Simulation summary

Calculations on BaIrPtS6 (P312) with GGA-PBEsol yield a formation energy from the elements of -0.5 eV/atom. Calculations on CaCdPH (P63mc) with WC yield a hole effective mass mh* harmonically averaged over directions of 0.594 m_e. With TM, we obtain for UNiGa5 (P4/mmm) (remark: not the ground state; doubtful) a max. atomic spin moment ms of 1.578 μB. Calculations on Mn2SbBi (R-3m) with SOGGA yield a formation energy from the elements of 0.3 eV/atom.